crystal, symmetry, functional, remark, E_f [eV atom⁻¹]
CdHgZn2S4, P3m1, PET-OMAD-S (machine-learned potential), -, -0.59
SnGeO4, I41md, DFT-PBEsol, -, -1.72
ZrVN2, R-3m, DFT-r2SCAN, -, -1.52
ordered In0.5Al0.5Sb, P-4m2, revPBE, doubtful: it includes the strain energy of another functional's geometry, -0.17
ThPt2Ge2, P4/nmm, DFT-r2SCAN, -, -0.99
PbSi3C2Ge2, P3m1, PET-OMat-S (machine-learned potential), doubtful: it includes the strain energy of another functional's geometry, 0.29
LiPTeO6, Imma, DFT-r2SCAN, -, -1.57
Ta3Ru8Al, R3m, DFT-PBEsol, -, 0.00